Task: estimate the r2SCAN+rVV10 result for Tl2CeBiSe4 in P2/m, no. 10.
Answer: first-neighbor distance r(Bi–Se) 2.96 Å, first-neighbor distance r(Ce–Se) 2.97 Å and first-neighbor distance r(Tl–Se) 3.28 Å

Task: estimate the r2SCAN result for LaScMgSn2 in I-4m2, no. 119.
Answer: volume per atom 27.1 Å³ per atom

Task: estimate the r2SCAN result for Sc6ZnBi2 in P-62m, no. 189.
Answer: Bader volume averaged over Sc sites 15.3 Å^3, Bader volume averaged over Zn sites 36.0 Å^3 and Bader volume averaged over Bi sites 43.1 Å^3

Task: estimate the r2SCAN+rVV10 result for RbNaZnBr4 in P21/m, no. 11.
Answer: theoretical smallest direct gap 4.23 eV

Q: What does HSE06 give for C6H10N4O in P-1, no. 2?
A: The theoretical band gap E_g is 5.10 eV.

Q: What does r2SCAN+U give for MgCrF5 in P212121?
A: The E_above_hull is 43 meV/atom and the density is 3.58 g/cm3.

Task: estimate the r2SCAN result for Rh2AuZn8 in C2/m.
Answer: average Rh Bader charge -0.73 e, average Au Bader charge -0.93 e and average Zn Bader charge 0.30 e

Q: What does r2SCAN+rVV10 give for BaPd2Sb in Pmmn?
A: The main component V_zz of the EFG tensor at Ba is -10.7 ×10²¹ V/m², the η of the EFG at Ba is 0.53, the size of the Ba NMR quadrupolar coupling C_Q is 61.0 MHz, the maximum barium nuclear quadrupole resonance (NQR) frequency is 31.9 MHz, the main component V_zz of the EFG tensor at Pd is 12.7 ×10²¹ V/m² and the η of the EFG at Pd is 0.15.

Q: What does r2SCAN give for Cu2ScS3 in C2/m, no. 12?
A: The Cu 3d orbital occupancy per atom is 9.6, the Cu 3d-band center vs. E_F (occupied states) is -2.35 eV, the Sc 3d orbital occupancy per atom is 1.7, the S 3p orbital occupancy per atom is 4.8 and the S 3p-band center vs. E_F (occupied states) is -3.18 eV.

Task: estimate the r2SCAN result for barium hexafluorogermanate in R-3m, no. 166.
Answer: ab-plane effective electron mass 0.59 m_e and conduction-band effective mass along c 0.60 m_e

Q: What does HSE06 give for K4Tb3HoS8 in R-3m, no. 166 (remark: 4f levels left out)?
A: The theoretical band gap E_g is 3.20 eV.

Q: What does r2SCAN give for Cs2RbGdF6 in P21/c, no. 14?
A: The Gd 4f orbital occupancy per atom is 7.1, the centroid of the occupied Gd 4f PDOS (E_VBM = 0) is -0.65 eV, the F 2p orbital occupancy per atom is 5.7 and the centroid of the occupied F 2p PDOS (E_VBM = 0) is -1.38 eV.

Q: What does r2SCAN+U give for manganese(III) oxide in R-3, no. 148?
A: The ab-plane hole mass is 2.8 m_e and the effective mass of holes in the c direction is 22 m_e.

Q: What does r2SCAN give for FeCo2CuN in P4/mmm, no. 123?
A: The Fe 3d orbital occupancy per atom is 6.6, the Fe 3d-band center vs. E_F (occupied states) is -3.19 eV, the Co 3d orbital occupancy per atom is 7.7, the Co 3d-band center vs. E_F (occupied states) is -2.52 eV, the Cu 3d orbital occupancy per atom is 9.8 and the Cu 3d-band center vs. E_F (occupied states) is -2.90 eV.

Q: What does r2SCAN+rVV10 give for C30H24CoN4O8 in P-1, no. 2?
A: The elastic constant C24 is 3.9 GPa, the elastic constant C25 is -2.1 GPa, the elastic constant C26 is -4.1 GPa, the elastic constant C34 is 11.3 GPa, the elastic constant C35 is -4.7 GPa and the elastic constant C36 is -14.6 GPa.

Q: What does r2SCAN give for langbeinite-type K2Mg2Be3F12?
A: The E_above_hull is 1 meV/atom, the cohesive energy E_c is 4.98 eV atom⁻¹ and the density is 2.65 g/cm3.

Task: estimate the r2SCAN+U result for FeAlO3 in R-3, no. 148.
Answer: E_above_hull 38 meV/atom and density 4.63 g/cm3

Q: What does r2SCAN+rVV10 give for tin thiohypodiphosphate in C2/m, no. 12?
A: The Bader volume averaged over Sn sites is 24.4 Å^3, the Bader volume averaged over P sites is 10.8 Å^3 and the Bader volume averaged over S sites is 30.6 Å^3.

Task: estimate the r2SCAN result for ordered In0.75Ga0.25 in Cmcm, no. 63.
Answer: In 5s contribution to N(E_F) in states per eV per In atom 0.14, In 5p contribution to N(E_F) in states per eV per In atom 0.30, Ga 4s contribution to N(E_F) in states per eV per Ga atom 0.11 and Ga 4p contribution to N(E_F) in states per eV per Ga atom 0.32

Q: What does r2SCAN give for Sc6IrAg5 in Immm, no. 71?
A: The Sc 3d orbital occupancy per atom is 1.9, the Sc 3d-band center vs. E_F (occupied states) is -1.96 eV, the Ir 5d orbital occupancy per atom is 8.1, the Ir 5d-band center vs. E_F (occupied states) is -2.91 eV, the Ag 4d orbital occupancy per atom is 9.7 and the Ag 4d-band center vs. E_F (occupied states) is -5.37 eV.

Q: What does r2SCAN shifted to the HSE06 gap give for Na4SbO5 in I4, no. 79?
A: The RI at 589 nm (polarization ⊥ c) is 1.20 and the refractive index along the c axis at 589 nm is 1.67.

Task: estimate the r2SCAN result for LiGa2SbO6 in C2/c, no. 15.
Answer: volume per atom 11.1 Å³ per atom

Task: estimate the r2SCAN result for La2Ag3 in I4/mmm.
Answer: resistivity–mean free path product along the worst axis 22.2 ×10⁻¹⁶ Ω m²

Task: estimate the r2SCAN result for Li2Ba2CeO5 in C2/m, no. 12.
Answer: electron effective mass m_n* (density of states) 13 m_e, N_C (300 K) 1.2e+21 cm⁻³, E_CB2 − E_CB1 0.17 eV, hole effective mass 2.5 m_e, hole density-of-states effective mass 5.2 m_e and 300 K effective density of valence-band states N_V 3e+20 cm⁻³